Simulation summary

We ran PBEsol on r2SCAN geometries on Si-rich a-SiN:H (13% H) containing one added Ca atom (+2 charge state, Fermi level at the middle of the gap, averaged over supercells using the most stable site in each) (remark: not checked against measurements; the glass is a bond-switching model) and found that its incorporation energy with respect to bulk Ca is -0.88 eV and its solution energy relative to a free Ca atom is -2.99 eV.
When the reaction CHC(O)CCO* → CHC(C)O* + CO* on Ir(100) is calculated with r2SCAN+rVV10//rev-vdW-DF2 (remark: the same calculation in rev-vdW-DF2 missed its lab check), the forward activation barrier from the adsorbed reactant is 0.37 eV.
When one impact of a neutral 50 eV Kr atom on bare monoclinic HfO2(-111) (incident along the normal, aimed at a point 0.1 Å from the highest Hf atom, on a line that passes 1.69 Å from O at the top and 0.10 Å from Hf 0.9 Å below the top, slab at 0 K) is calculated with r2SCAN molecular dynamics (remark: not checked against measurements; one trajectory, not a mean), the kinetic energy of the reflected krypton atom is 9.03 eV, the ratio of outgoing to incoming kinetic energy for scattered krypton is 18.1 %, the angle of reflection θ_r of Kr relative to the normal is 12 deg and the change in flight direction of the Kr projectile on reflection is 168 deg.
When a superlattice of alternating (110) layers of perovskite SrTiO3 and SrZrO3 (alternating 1 and 3 cation planes, zero stress, space group P21) is calculated with r2SCAN+rVV10 (remark: not checked against measurements), the proportion of the valence band edge derived from oxygen states is 0.96, the relative contribution of Ti orbitals to the CB edge is 0.68, the relative contribution of Zr orbitals to the CB edge is 0.22 and the relative contribution of O orbitals to the CB edge is 0.05.
We ran HISS on an O vacancy near the interfaces of Al2O3 over SiO2 on Si(001) (2.2 Å deep in a-SiO2 beyond interface no. 3 (second interface of SiO2 with Al2O3), 1 Al and 1 Si around the site) (remark: one site in one model; one charge is only metastable; the same calculation in HSE06 missed its lab check) and found that its thermodynamic charge-state transition energy (+2/0) from the top of the silicon valence band is -0.55 eV and its thermodynamic charge-state transition energy (+1/0) from the top of the silicon valence band is -1.23 eV.
When Au on Si's site next to interstitial vanadium (V, which isn't a vacancy) in diamond cubic Si (space group Fd-3m) (charge +2, spin 1, about C2v symmetry, nucleus: Si with 4 Si at 2.34 to 2.42 Å and 1 V at 2.47 Å, 2.47 Å from the atom with the most spin, mean of 2 alike) is calculated with PBEsol on HSE06 geometries (remark: rough, as it's sensitive to the k-mesh; the isotropic part lacks core polarization), the isotropic ²⁹Si hyperfine parameter A_iso is 4.10 MHz and the anisotropic HF interaction constant b for ²⁹Si (defined by A∥ = a + 2b) is 1.06 MHz.
We ran G0W0@ωB97X-D3(BJ)//ωB97X-D3(BJ) on gaseous SiCl2(OSiH3) (name: dichloro(siloxo)silicon) (remark: not checked against measurements) and found that its binding energy of the occupied level numbered 1 from the HOMO, degenerate sets counted once is 9.2 eV, its binding energy of the occupied level numbered 2 from the HOMO, degenerate sets counted once is 12.0 eV, its binding energy of the occupied level numbered 3 from the HOMO, degenerate sets counted once is 12.3 eV, its binding energy of the occupied level numbered 4 from the HOMO, degenerate sets counted once is 12.6 eV, its binding energy of the occupied level numbered 5 from the HOMO, degenerate sets counted once is 12.9 eV and its binding energy of the occupied level numbered 6 from the HOMO, degenerate sets counted once is 13.3 eV.
We ran HSE06 ΔSCF on r2SCAN+rVV10 geometries on a C atom (bonded to 3 H and C; one of 2 alike) of intact adsorbed Mg(EtCp)2 on hydroxylated α-Al2O3(0001), with 15.3 bridging OH per nm² (coverage 0.73 per nm²) (remark: not checked against measurements; partly dissociated, with a bond stretched by over 18%) and found that its core-level C 1s binding-energy shift (relative to C bonded to 3 H and C in gaseous Mg(EtCp)2, a mean over 2 such atoms) is -2.16 eV.
We ran HISS on a near-interfacial V_Si center in a Si4O5N2-on-Si(001) stack (1.0 Å into Si from interface 1, site bonded to 1 O and 3 Si) (remark: one site in one model; a nearby site is lower; a lower state of another sort isn't counted; the same calculation in HSE06 missed its lab check) and found that its Hubbard U of the defect level, U_eff, with q = 0 as the middle charge state is 0.87 eV.
When a B–B defect pair (B_C–B_C) in zincblende silicon carbide (3C polytype, charge +1, spin 1/2, about Cs symmetry, nucleus: Si with 2 C at 1.83 to 1.84 Å and 2 B at 1.98 Å, 1.98 Å from the atom with the most spin) is calculated with HSE06 (remark: probably depends on the cell's size), the integrated spin magnetization in the atom's Voronoi volume is -0.006 electrons, the s contribution to the site's PAW-sphere spin magnetisation is -0.002 electrons, the site-projected net spin of p character (PAW sphere) is -0.009 electrons and the integrated d spin density inside the atomic PAW sphere is 0.006 electrons.
We ran PBEsol ΔSCF on r2SCAN+rVV10 geometries on an O atom (bonded to C, and to La of the surface; accepting an H bond from O) of intact adsorbed acetylacetone (enol) on bare h-La2O3(0001) (at a coverage of 0.83/nm²) (remark: its lab check passed, but had no case like this; the substrate's O line converged slowly; at best metastable, as a reacted form is lower; a little less sure, as it converged slowly) and found that its O 1s core-level shift with respect to the substrate line is 2.08 eV.
When a Ni substitutional on Nb (Ni_Nb) in B-niobium pentoxide (dopant-favourable growth limit, (Δμ_Ni, Δμ_Nb) = (-1.73, -7.36) eV with respect to the elements) is calculated with r2SCAN with HSE06 band edges (remark: not checked against measurements), the defect formation energy ΔH_D,q (q = +3, E_F = E_V) is 0.60 eV, the defect formation energy ΔH_D,q (q = +2, E_F = E_V) is 1.41 eV, the defect formation energy ΔH_D,q (q = +1, E_F = E_V) is 2.69 eV, the defect formation energy ΔH_D,q (q = 0, E_F = E_V) is 4.09 eV, the defect formation energy ΔH_D,q (q = -1, E_F = E_V) is 5.49 eV and the defect formation energy ΔH_D,q (q = -2, E_F = E_V) is 7.28 eV.
When the reaction cyclo[CCHCHCHCH]* → cyclo[CCCHCHCH]* + H* on Mo/N-terminated β-Mo2N(001) is calculated with rev-vdW-DF2 (remark: not checked against measurements), the surface reaction energy ΔE, each adsorbate in its own cell is -0.08 eV.
We ran PBEsol ΔSCF on r2SCAN+rVV10 geometries on a surface Cu atom (bonded to 7 Cu, and to N of the adsorbate; 0.1 Å above the adsorbate-free surface's top heavy atom; one of 3 alike) beside the adsorbed product of the step N2H4 → NHNH2* + H* (N2H4 dissociates at a bond to H) on bare Cu(110) (coverage 0.93 per nm²) (remark: the product may have lower forms) and found that its Cu 2p3/2 binding energy (referenced to the Fermi level, calibrated to one measured line) is 932.43 eV and its Cu 2p3/2 core-level shift with respect to the substrate line is -0.38 eV.
When the etch step *TaF + *F → TaF2(g) (the Ta is an adatom, and takes F from the terrace) on Ta(110) with 0.8 F per nm² on its terrace (1.23 nm² cell) is calculated with rev-vdW-DF2//r2SCAN+rVV10 (remark: not checked against measurements; a higher saddle may lie on the way), the barrier for the reverse step, starting from the adsorbed products is 1.01 eV.
When a vacancy of B beside O on N's site in free-standing monolayer h-BN is calculated with HSE06 (remark: may be a broken-symmetry spin state; such sites, shapes and spins missed their lab check), the M_tot (spin only, q = 0) is 0.0 μ_B.
We ran G0W0@ωB97X-D3(BJ)//ωB97X-D3(BJ) on gaseous RuH(PF3)2 (name: hydridobis(trifluorophosphine)ruthenium) (remark: not checked against measurements) and found that its binding energy of the occupied level numbered 7 from the HOMO, degenerate sets counted once is 13.2 eV, its binding energy of the occupied level numbered 8 from the HOMO, degenerate sets counted once is 13.5 eV, its binding energy of the occupied level numbered 9 from the HOMO, degenerate sets counted once is 13.6 eV, its binding energy of the occupied level numbered 10 from the HOMO, degenerate sets counted once is 15.6 eV, its binding energy of the occupied level numbered 11 from the HOMO, degenerate sets counted once is 15.9 eV and its binding energy of the occupied level numbered 12 from the HOMO, degenerate sets counted once is 16.1 eV.
We ran transition-state theory on RPBE//r2SCAN+rVV10 on the reaction BCl3(g) → BCl2* + Cl* (dissociative adsorption) at two bonded surface atoms (bare Ge and bare Ge) on otherwise H-terminated Ge(110) (in-plane supercell area 1.36 nm²) (remark: r2SCAN+rVV10 missed its lab check on barriers; a barrierless path may exist) and found that its log10 of the number of barrier crossings per second per free site from the gas at 1 Torr, 300 °C is -0.9, its log10 of the number of barrier crossings per second per free site from the gas at 1 Torr, 400 °C is -0.5 and its log10 of the number of barrier crossings per second per free site from the gas at 1 Torr, 500 °C is -0.2.
When the reaction Pt(MeCp)(CH3)3* + O* → Pt(cyclo[C(CH2)CHCHCHCH])(CH3)3* + OH* on Pt(111) is calculated with r2SCAN+rVV10//rev-vdW-DF2 (remark: the same calculation in rev-vdW-DF2 missed its lab check), the activation barrier with respect to the separately adsorbed reactants is 0.76 eV.
We ran LAK on r2SCAN geometries on a Ga atom (bonded to 4 O at 1.80 to 1.86 Å) in non-crystalline Ga2O3 (melt-quench model no. 8, without defects) (remark: such values missed their lab check; a learned potential made the glass) and found that its ⁷¹Ga NMR quadrupolar coupling parameter C_Q is -19.6 MHz.
When a surface Ga atom (bonded to 3 As, and to O of the adsorbate; 0.2 Å below the adsorbate-free surface's top heavy atom) beside the adsorbed product of the step H2O → OH* + H* (H2O dissociates at a bond to H) on pristine GaAs(110) (at a coverage of 0.74/nm²) is calculated with r2SCAN+rVV10 (remark: the product may have lower forms), the minimum bond distance r_min(Ga–As) is 2.42 Å, the longest Ga–As bond length is 2.57 Å and the Ga(surface)-O(adsorbate) bond distance is 1.80 Å.
When the reaction Al(CH3)2Cl2* + RuCl(CO)3* → Ru(CH3)Cl(CO)3* + Al(CH3)Cl2* on Al/Ru-terminated RuAl(110) is calculated with harmonic transition-state theory on rev-vdW-DF2 (remark: this method missed its lab check on barriers; the barrier may be far too high, as the path may not begin at the reactant's lowest pose; the path may not begin at the reactant's pose), the log10 of the backward rate constant in site⁻¹ s⁻¹ at 300 °C and unit coverages is -10.2.
We ran RPBE//r2SCAN+rVV10 on the etch step *Ti + *NH2 + HBr(g) → *Ti-Br + NH3(g) (HBr turning NH2 into NH3; once the site has reacted with 2 HBr) on pristine TiN(100) surface (1.16 nm² slab cell) (remark: not checked against measurements; a barrierless path may exist; a higher saddle may lie on the way) and found that its maximum energy climb along the path through desorption, from any state to a later one is 0.49 eV.
We ran rev-vdW-DF2 on the band of the antisymmetric C-H stretch of CH3 bonded to Si (6 modes per cell) at the reacting site after the step SiMe3(NMe2) → SiMe3* + NMe2* on uncovered (111) face of gold (1.2 nm² per periodic cell) (remark: not checked against measurements; the real surface's full reconstruction is left out; the product may have lower forms) and found that its per-cell infrared absorption intensity for light polarized normal to the surface is 12 km/mol.
When a Sc–Li defect pair (Sc_Mg–Li_Mg) in magnesium oxide (MgO) (space group Fm-3m, no. 225) (charge +1, spin 1/2, about Cs symmetry, nucleus: Mg with 6 O at 2.01 to 2.21 Å, 2.21 Å from the atom with the most spin) is calculated with HSE06 (remark: HSE06, which gave the structure, may spread the hole too far), the e²qQ/h for ²⁵Mg is 4.89 MHz, the asymmetry parameter η is 0.02, the integrated spin magnetization in the atom's Voronoi volume is 0.003 electrons, the s contribution to the site's PAW-sphere spin magnetisation is -0.003 electrons and the integrated d spin density inside the atomic PAW sphere is 0.002 electrons.
When layered hexagonal phase of AlN containing zinc at 16.7% and silicon at 16.7% of the cation sites, constrained to stay flat (in-plane lattice fixed to that of wurtzite (0001) at -3% biaxial strain, one Al32Zn8Si8N48 special quasirandom structure) is calculated with r2SCAN (remark: not checked against measurements), the a-axis lattice parameter is 3.009 Å and the c-axis lattice constant is 5.220 Å.
We ran HSE06 on r2SCAN geometries on a Ga atom (bonded to 5 O; 3.95 Å from the defect) at an O vacancy holding one H (charge +1; as H on metal; the missing O was bonded to 1 In and 2 Ga; nearest metals Ga at 1.8 Å, Ga at 2.2 Å, In at 3.3 Å, In at 3.4 Å and Ga at 3.5 Å) in amorphous In-Ga-Zn oxide (In:Ga:Zn = 1:2:1) (remark: such values missed their lab check; a learned potential made the glass) and found that its ⁷¹Ga NMR quadrupolar coupling parameter C_Q is 18.1 MHz.
When a N–N defect pair (N_O–N_O) in IGZO (InGaZnO4) (space group P2/m, no. 10) (Ga and Zn ordered in rows, charge +2, spin 1, on the O site with 2 Ga and 2 Zn at a mean 1.99 Å and the O site with 3 In and 1 Zn at a mean 2.12 Å, about C1 symmetry, nucleus: N with 1 N at 1.29 Å, 1 Ga at 2.00 Å and 2 Zn at 2.08 to 2.19 Å, part of the defect, 1.29 Å from the atom with the most spin) is calculated with PBEsol on HSE06 geometries (remark: the ground state is unsure), the ¹⁴N isotropic hyperfine coupling constant is 8.84 MHz, the ¹⁴N anisotropic hyperfine constant b (A∥ = a + 2b) is -8.23 MHz, the ¹⁴N nuclear quadrupole coupling constant is 1.14 MHz and the integrated spin magnetization in the atom's Voronoi volume is 0.635 electrons.
We ran rev-vdW-DF2 on the band of the wag of H bonded to Mo and Si (the lower in wavenumber of 2 such; one mode per cell) at the reacting site before the step SiH2Cl* → SiH2* + Cl* (earlier: SiH2Cl2 dissociates at its bond to Cl) on bare Mo(110) (1.1 nm² cell) (remark: such values missed their lab check in r2SCAN+rVV10) and found that its vibrational frequency in the harmonic approximation is 402 cm-1.
We ran r2SCAN + harmonic transition-state theory on Br migration by the interstitial mechanism in RhSi (space group Pnma) (at rest Br takes a site of Si and pushes that atom out, in the fastest direction, along [010], under 1 bar of Br2, as if the solution stayed dilute and no compound formed) (remark: not checked against measurements; the lowest interstitial has a host atom off its site, which may take a high barrier to reach; the small cell strains the interstitial, raising its energy; the small cell strains the saddle, raising its energy; a lower path may have been missed) and found that its log10 P (permeability in atoms/m/s, T = 100 °C) is -87.4, its log10 P (permeability in atoms/m/s, T = 400 °C) is -40.7 and its log10 P (permeability in atoms/m/s, T = 800 °C) is -18.9.
We ran rev-vdW-DF2//r2SCAN+rVV10 on the etch step (*O)2SiF2 + HF(g) + NH3(g) → (*O)SiF3 + *OH + NH3(g) (HF breaking the Si-O back bond, with NH3 as the proton's relay) on α-quartz SiO2(0001) with 9.7 geminal silanols per nm² (1.44 nm² cell) (remark: r2SCAN+rVV10 missed its lab check on barriers; a barrierless path may exist; a higher saddle may lie on the way; the saddle covers only a later part of the step; the saddle covers only part of the step) and found that its barrier for the reverse step, starting from the adsorbed products is 0.14 eV.
We ran RPBE//r2SCAN+rVV10 on the reaction NH3 → NH2* + H* (dissociative adsorption) on pristine InP(110) surface (in-plane supercell area 1.47 nm²) (remark: r2SCAN+rVV10 missed its lab check on barriers) and found that its activation energy from the adsorbed state is 1.94 eV, its relative energy of the transition state (zero = separated reactants) is 1.23 eV and its reverse reaction barrier is 0.24 eV.